Simulation summary

r2SCAN run on MgPtNiAl [F-43m], (110) surface, 17.0 Å film finished: mean nearest-neighbor separation = 2.572 Å, separation of the film's two opposite outermost atomic planes = 15.54 Å, minimum nearest-neighbour distance = 2.463 Å
r2SCAN run on Ti2W(010) surface [P21/m], 6.7 Å thick layer finished: mean nearest-neighbor separation = 2.624 Å, separation of the film's two opposite outermost atomic planes = 4.376 Å, minimum nearest-neighbour distance = 2.589 Å
PBEsol run on LaBi2Sb2(100) surface [Cmcm], 9.0 Å thick layer finished: mean nearest-neighbor separation = 3.102 Å, separation of the film's two opposite outermost atomic planes = 8.153 Å, minimum nearest-neighbour distance = 2.958 Å
PBEsol run on LaCoNiAs2, (100) thin film, t ≈ 8 Å, outermost La atoms replaced with Pr finished: mean nearest-neighbor separation = 2.412 Å, thickness t measured between outermost atomic centres = 6.630 Å, nearest-neighbor distance between a substituted site and the rest of the film = 2.949 Å
r2SCAN run on AgCu5(100) surface [Cmmm], 10.9 Å thick layer finished: mean nearest-neighbor separation = 2.510 Å, separation of the film's two opposite outermost atomic planes = 9.517 Å, minimum nearest-neighbour distance = 2.427 Å
HSE06+D3 run on Hf2S3Se [Pm], 2D form, 4 ML finished: mean nearest-neighbor separation = 2.551 Å, thickness t measured between outermost atomic centres = 21.16 Å, mean interlayer d-spacing = 6.044 Å
PBEsol run on Co3Ag(11-20) surface [P-6m2], 5.2 Å thick layer finished: mean nearest-neighbor separation = 2.387 Å, separation of the film's two opposite outermost atomic planes = 4.412 Å, minimum nearest-neighbour distance = 2.304 Å
r2SCAN run on CaSn2 [R-3m], (11-20) surface, 11.1 Å film finished: mean nearest-neighbor separation = 2.996 Å, separation of the film's two opposite outermost atomic planes = 8.877 Å, minimum nearest-neighbour distance = 2.836 Å
HSE06 run on wolframite-type MgMoO4 [P2/c], (001) surface, 9.8 Å film finished: mean nearest-neighbor separation = 1.805 Å, separation of the film's two opposite outermost atomic planes = 9.680 Å, minimum nearest-neighbour distance = 1.737 Å
HSE06 run on Pb3SnSe4 [P4/mmm], (110) surface, 15.1 Å film finished: mean nearest-neighbor separation = 2.922 Å, separation of the film's two opposite outermost atomic planes = 12.21 Å, minimum nearest-neighbour distance = 2.808 Å
r2SCAN run on LuIrSn [P-62m], (10-10) surface, 12.9 Å film finished: mean nearest-neighbor separation = 2.755 Å, separation of the film's two opposite outermost atomic planes = 11.27 Å, minimum nearest-neighbour distance = 2.677 Å
PBEsol run on La2AgSi2(010) surface [C2/m], 4.4 Å thick layer finished: mean nearest-neighbor separation = 2.620 Å, separation of the film's two opposite outermost atomic planes = 2.847 Å, minimum nearest-neighbour distance = 2.345 Å
r2SCAN run on HfTi4N4(001) surface [I4/m], 8.4 Å thick layer finished: mean nearest-neighbor separation = 2.049 Å, separation of the film's two opposite outermost atomic planes = 6.502 Å, minimum nearest-neighbour distance = 1.999 Å
HSE06 run on In4P3As [P3m1], (11-20) surface, 6.3 Å film finished: mean nearest-neighbor separation = 2.538 Å, separation of the film's two opposite outermost atomic planes = 4.809 Å, minimum nearest-neighbour distance = 2.493 Å
r2SCAN run on Hf3ZrFe4 [P4/mmm], (110) surface, 4.4 Å film finished: mean nearest-neighbor separation = 2.542 Å, separation of the film's two opposite outermost atomic planes = 2.652 Å, minimum nearest-neighbour distance = 2.532 Å
r2SCAN run on Ir8Cu(100) surface [I4/mmm], 8.1 Å thick layer finished: mean nearest-neighbor separation = 2.588 Å, separation of the film's two opposite outermost atomic planes = 6.572 Å, minimum nearest-neighbour distance = 2.568 Å
r2SCAN run on Sc2AsSe(11-20) surface [R-3m], 7.6 Å thick layer finished: mean nearest-neighbor separation = 2.650 Å, separation of the film's two opposite outermost atomic planes = 6.158 Å, minimum nearest-neighbour distance = 2.571 Å
r2SCAN run on V2RhPt3(110) surface [Pmm2], 8.7 Å thick layer finished: mean nearest-neighbor separation = 2.540 Å, separation of the film's two opposite outermost atomic planes = 6.569 Å, minimum nearest-neighbour distance = 2.454 Å
r2SCAN+rVV10 run on TiMoSeTe3 [C2/m], 2D form, 1-layer finished: mean nearest-neighbor separation = 2.628 Å, thickness t measured between outermost atomic centres = 3.708 Å, lattice parameter a = 3.502 Å, lattice parameter b = 6.232 Å
HSE06+D3 run on InRhF6 [C2/m], 2D form, 2 ML finished: mean nearest-neighbor separation = 1.987 Å, thickness t measured between outermost atomic centres = 6.861 Å, mean interlayer d-spacing = 4.327 Å
r2SCAN+D3(BJ) run on TaSn4S5Se5 [Cm], 2D form, 1-layer finished: mean nearest-neighbor separation = 2.575 Å, thickness t measured between outermost atomic centres = 3.496 Å, lattice parameter a = 3.682 Å, lattice parameter b = 32.67 Å
r2SCAN run on V3W [Fm-3m], (110) surface, 10.6 Å film finished: mean nearest-neighbor separation = 2.555 Å, separation of the film's two opposite outermost atomic planes = 8.397 Å, minimum nearest-neighbour distance = 2.518 Å
r2SCAN run on CoNi2Ga6(10-10) surface [P-3m1], 3.5 Å thick layer finished: mean nearest-neighbor separation = 2.338 Å, separation of the film's two opposite outermost atomic planes = 2.283 Å, minimum nearest-neighbour distance = 2.298 Å
PBEsol run on Co3PdNi(11-20) surface [R3m], 6.4 Å thick layer finished: mean nearest-neighbor separation = 2.374 Å, separation of the film's two opposite outermost atomic planes = 5.500 Å, minimum nearest-neighbour distance = 2.296 Å